r²SCAN ΔSCF predicts that a metal with a share of the trapped electrons at an O vacancy (charge 0) in amorphous InGaZnO4 of low density (5.24 g/cm³) (remark: not checked against measurements; a learned potential made the glass; some sites aren't minima in HSE06; some sites include a lasting rearrangement of the glass) has a core-level Ga 2p binding-energy shift (relative to its element's mean in the defect-free film, mean over 24 sites where that is Ga) of -0.33 eV, a core-level Ga 2p binding-energy shift (relative to its element's mean in the defect-free film, lowest of 24 sites where that is Ga) of -0.69 eV, a core-level Ga 2p binding-energy shift (relative to its element's mean in the defect-free film, highest of 24 sites where that is Ga) of 0.16 eV, a scatter (1σ) of the core-level Ga 2p binding-energy shift (over 24 sites where that is Ga) of 0.25 eV, a core-level Zn 2p binding-energy shift (relative to its element's mean in the defect-free film, mean over 15 sites where that is Zn) of 0.13 eV and a core-level Zn 2p binding-energy shift (relative to its element's mean in the defect-free film, lowest of 15 sites where that is Zn) of -0.48 eV.